First-principles data

We ran PBEsol on the band of the antisymmetric N-H stretch of NH2 bonded to Si (the higher in wavenumber of 2 such; one mode per cell) at the reacting site before the step N-H* + HfCl4 → N-HfCl3* + HCl on amorphous Si₃N₄ surface terminated with 4.3 NH₂ and 4.3 NH groups per nm² (computational cell 1.2 nm² in area) (remark: not checked against measurements; one small patch, and a learned potential made the glass; rough, from few k-points) and found that its IR intensity per cell summed over both in-plane directions is 74 km/mol. When the band of the rock of CH3 bonded to N (mixed with the antisymmetric deformation of CH3 bonded to N; the higher in wavenumber of 2 such; 4 modes per cell) at the reacting site after the step Ti(NMe2)4 → Ti(NMe2)3* + NMe2* on Ru(0001), with a quarter layer of O in hcp hollows (2×2) (1.0 nm² cell) is calculated with PBEsol (remark: not checked against measurements; the product may have lower forms), the IR band intensity per simulation cell (electric field along the surface normal) is 12 km/mol. When the band of the rock of SiH3 bonded to Si (2 modes per cell) at the reacting site after the step Si2H6(g) → Si2H5* + H* (at two bonded surface atoms (bare Si and bare Ge)) on otherwise H-covered Si(110) (1.3 nm² cell) is calculated with PBEsol (remark: not checked against measurements; the product may have lower forms; rough, from few k-points), the IR intensity per cell summed over both in-plane directions is 47 km/mol. When the band of the C-C stretch of CH bonded to two C and Ru (the lower in wavenumber of 2 such; one mode per cell) at the reacting site before the step O-Ru(C5H5)* + H2O + H2O → O-Ru(OH)* + CpH + H2O (earlier: RuCp2 binds at O-H and loses Cp as CpH) on α-cristobalite SiO2(101) with 4.9 single silanols per nm² (1.6 nm² cell) is calculated with PBEsol (remark: not checked against measurements), the IR band intensity per simulation cell (electric field along the surface normal) is 6.7 km/mol. When the band of the rock of NH2 bonded to Al (mixed with the Al-N stretch of NH2 bonded to Al; the lower in wavenumber of 2 such; 2 modes per cell) at the reacting site before the step N-H* + N-Hf(NH2)3* → (N)2Hf(NH2)2* + NH3 (earlier: HfCl4 binds at N-H and loses Cl as HCl, then NH3 replaces the grafted group's Cl with NH2, releasing HCl (three times)) on AlN(10-10), with one NH2 on each top Al and one H on each top N (0.9 nm² cell) is calculated with rev-vdW-DF2 (remark: not checked against measurements), the IR band intensity per simulation cell (electric field along the surface normal) is 16 km/mol. When the band of the bend of CH bonded to two C and two W (mixed with the bend of CH bonded to two C and three W; the 4th highest in wavenumber of 5 such; one mode per cell) at the reacting site after the step RuCp2 → Ru(C5H5)* + C5H5* on bare W(110) (1.1 nm² cell) is calculated with rev-vdW-DF2 (remark: not checked against measurements; the product may have lower forms), the IR band intensity per simulation cell (electric field along the surface normal) is 5.0 km/mol. We ran PBEsol on the band of the antisymmetric Hf-O stretch of O bonded to three Hf (mixed with the skeletal bend at Hf bonded to seven O; one mode per cell) at the reacting site before the step HfCl3* → HfCl2* + Cl* (earlier: HfCl4 dissociates at its bond to Cl) on HfO₂(-111) (monoclinic, clean surface) (computational cell 1.3 nm² in area) (remark: not checked against measurements) and found that its IR band intensity per simulation cell (electric field along the surface normal) is 59 km/mol. We ran r2SCAN+rVV10 on the band of the umbrella of CH3 bonded to Al (the lower in wavenumber of 2 such; one mode per cell) at the reacting site after the step O-SiMe3* + Al2Me6 → O-Al2Me5* + SiMe4 (earlier: SiMe3(NMe2) binds at O-H and loses NMe2 as HNMe2) on hydroxylated α-Al₂O₃(0001) surface with 15.3 bridging OH groups per nm² (computational cell 1.4 nm² in area) (remark: not checked against measurements; the product may have lower forms) and found that its IR band intensity per simulation cell (electric field along the surface normal) is 26 km/mol.